Simulation summary

crystal & system & theory & remark & result \\
\hline
anatase TiO₂(001) hydroxylated to 4.7 terminal OH per nm² & etch step *Ti + *OH + HF(g) + NH3(g) → *Ti-F + H2O(g) + NH3(g) (HF turning OH into H2O, with NH3 as the proton's relay), in-plane supercell area: 1.28 nm2 & r²SCAN+rVV10 & the saddle covers only a later part of the step & zero-point correction to the activation barrier (from the start of the path) -0.08 eV; zero-point correction to the transition-state energy (relative to the separated reactants) 0.13 eV \\
Si₀.₅Ge₀.₅(100)-(2×1) slab with every dimer atom bonded to a single H & etch step (*Ge)(*Si)SiF2 + HF(g) + H2O(g) → (*Si)SiF3 + *GeH + H2O(g) (HF breaking the Si-Ge back bond, with H2O as the proton's relay; once the site has reacted with 1 HF), Si centre initially coordinated by F at 1.60 and 1.60 Å, Si at 2.35 Å and Ge at 2.38 Å, 1.22 nm² supercell & r²SCAN+rVV10 & one random arrangement of the alloy & zero-point correction to the activation barrier (from the adsorbed state) -0.05 eV; zero-point correction to the transition-state energy (relative to the separated reactants) 0.11 eV; zero-point correction to the co-adsorption energy of both molecules before reaction 0.17 eV; zero-point correction to the reaction energy (from the separated reactants to the separated products) 0.03 eV \\
bare monoclinic ZrO2(-111) & reaction HfCl3* → HfCl2* + Cl* (further dissociation; following HfCl4 → HfCl3* + Cl*; the grafted Hf is bonded to two O of the surface), 1.33 nm² cell & r²SCAN+rVV10 & - & zero-point correction to the activation barrier -0.01 eV; zero-point correction to the reaction energy 0.00 eV \\
hydroxylated α-cristobalite SiO₂(101) with 4.9 single silanols per nm² & reaction O-SiMe3* + SiH2Cl2 → O-SiH2Cl* + SiMe3Cl (inhibitor's displacement; following O-H* + SiMe3(NMe2) → O-SiMe3* + HNMe2; the grafted Si is bonded to one O of the surface), 1.63 nm² simulation cell & r²SCAN+rVV10 & - & zero-point correction to the activation barrier (from the adsorbed state) 0.04 eV; zero-point correction to the transition-state energy (relative to the separated reactants) 0.07 eV; zero-point correction to the adsorption energy before reaction 0.02 eV \\
bare MgO(100) & etch step CHF3(g) → CHF2 (on 1 Mg and 1 O) + F (on 1 Mg) (CHF3 breaking its C-F bond), 1.41 nm² cell & r²SCAN+rVV10 & - & zero-point correction to the activation barrier (from the adsorbed state) -0.07 eV; zero-point correction to the transition-state energy (relative to the separated reactants) -0.04 eV; zero-point correction to the adsorption energy before reaction 0.02 eV; zero-point correction to the reaction energy (from the separated reactants to the product) 0.02 eV \\
F-terminated Si(100)-(2×1) (one F per dimer atom) & etch step (*Si)2(*SiF)SiF + HF(g) → (*Si)(*SiF)SiF2 + *SiH (HF breaking the Si-Si back bond; doped with P; P in place of a subsurface Si, two bonds from the site), lateral cell size: 1.18 nm² & r²SCAN+rVV10 & a state is metallic, and so sensitive to the k-mesh & zero-point correction to the activation barrier (from the adsorbed state) -0.11 eV; zero-point correction to the transition-state energy (relative to the separated reactants) -0.06 eV; zero-point correction to the adsorption energy before reaction 0.05 eV \\
otherwise clean (001) surface of GaAs in the β2(2×4) structure & reaction AsH2* → AsH* + H* (decomposition of an adsorbed fragment; the group's H moves to a surface As atom that is three or more bonds from its site, and its As atom bonds to a surface Ga atom that is two bonds from its site) at a threefold atom at the trench's edge and the dimer atom that it bears (Ga-AsH2 and As-H), 2.55 nm² simulation cell & r²SCAN+rVV10 & - & zero-point correction to the activation barrier -0.07 eV; zero-point correction to the reaction energy 0.01 eV \\
H-covered Ge(001)-2×1 & reaction SiH2Cl2(g) + H* → SiH2Cl* + HCl(g) (exchange with a surface group; the two bonds swap partners) at a surface Ge atom, 2.56 nm² cell & r²SCAN+rVV10 & - & zero-point correction to the activation barrier (from the adsorbed state) -0.08 eV; zero-point correction to the transition-state energy (relative to the separated reactants) -0.06 eV; zero-point correction to the adsorption energy before reaction 0.02 eV; zero-point correction to the reaction energy (from the separated reactants to the separated products) -0.05 eV \\
clean Si0.75Ge0.25(001)-2×1 & reaction SiH3CH3(g) → SiH2CH3* + H* (dissociative adsorption) at the two atoms of one dimer (bare Si and bare Si), 2.41 nm² cell & r²SCAN+rVV10 & one random arrangement of the alloy & zero-point correction to the activation barrier (from the adsorbed state) -0.02 eV; zero-point correction to the transition-state energy (relative to the separated reactants) 0.01 eV; zero-point correction to the adsorption energy before reaction 0.03 eV; zero-point correction to the reaction energy (from the separated reactants to the product) 0.04 eV \\
tetragonal SrTiO₃(001) (clean, TiO₂-terminated) & etch step CF4(g) → CF2 (on 1 O) + 2 F (each on 1 Ti) (CF4 breaking its C-F bond), in-plane supercell area: 1.21 nm2 & r²SCAN+rVV10 & - & zero-point correction to the activation barrier (from the adsorbed state) -0.06 eV; zero-point correction to the transition-state energy (relative to the separated reactants) -0.04 eV; zero-point correction to the adsorption energy before reaction 0.02 eV; zero-point correction to the reaction energy (from the separated reactants to the product) 0.02 eV \\
otherwise clean Ge(001)-2×1 & reaction SiH2* → SiH* + H* (decomposition of an adsorbed fragment; the group's H moves to a surface Ge atom that is two bonds from its site) bridging the two atoms of one dimer (Ge and Sn), 2.56 nm² cell & r²SCAN+rVV10 & the surface rearranged as it relaxed & zero-point correction to the activation barrier (from the start of the path) -0.08 eV; zero-point correction to the reaction energy -0.02 eV \\
defective α-AlF₃(01-12) surface with one AlF₃ added as an ad-unit & ligand transfer F* + Hacac → acac* + HF, which hands acac to the added Al atom (originally bonded to 5 F), in-plane supercell area: 1.92 nm2 & r²SCAN+rVV10 & the saddle may be that of another motion & zero-point correction to the activation barrier (from the adsorbed state) -0.03 eV; zero-point correction to the transition-state energy (relative to the separated reactants) 0.01 eV \\